Simulation summary

## NH2 adsorbed on bare CoSi2(111), ending in a Si-Co-Si trilayer, coverage 0.91 per nm², intact
rev-vdW-DF2 results
shortest adsorbate–surface N–Si distance: 1.79 Å